Calculated properties

r2SCAN+rVV10 gives an MFM capacitor at V = 0 (film: Pca21 HfO2 (111), both electrodes: Ru (0001)) (6 cation planes thick, hcp Ru strained to fit the film, abrupt single-domain model, polarization counted from cubic fluorite, polarized from bottom to top, with one O vacancy just above cation plane 1 from the bottom (by its place in the cubic fluorite), on a site that is threefold in the bulk, one per 45 Å², neutral cell, planes counted from the interface that the polarization points away from) (remark: not checked against measurements; the vacancy moved to another sort of site, and these values are for that one) a defect-induced band shift relative to the Fermi level in cation plane 1 of -0.04 eV, a defect-induced band shift relative to the Fermi level in cation plane 2 of -0.13 eV, a defect-induced band shift relative to the Fermi level in cation plane 3 of -0.09 eV, a defect-induced band shift relative to the Fermi level in cation plane 4 of -0.06 eV, a defect-induced band shift relative to the Fermi level in cation plane 5 of -0.03 eV and a defect-induced band shift relative to the Fermi level in cation plane 6 of -0.01 eV.